Ca₄GeBi (C2/c, no. 15) by DFT-r2SCAN -> nearest neighbours (Ca–Ge) 3.04 Å, nearest neighbours (Ca–Bi) 3.30 Å
Sc5CoRu4 (P4/mmm) by DFT-r2SCAN -> mean Bader basin volume (Sc) 10.2 Å³, mean Bader basin volume (Co) 19.8 Å³, mean Bader basin volume (Ru) 22.7 Å³
Co3Pt (Pmmm) by DFT-r2SCAN -> colour CIELAB (L*) 84, colour CIELAB (a*) -1, colour CIELAB (b*) 3, colour CIELAB (C*) 3
Pd₆BiO₈ (Fm3̄m, no. 225) by DFT-r2SCAN (remark: metallic, and in good metals electrons carry most of the heat) -> bulk over shear modulus 3.79, longitudinal sound speed 5.38 km/s, transverse sound speed 2.38 km/s, mean sound speed 2.68 km/s, Debye temperature 324 K, minimum lattice thermal conductivity 0.93 W/(m K)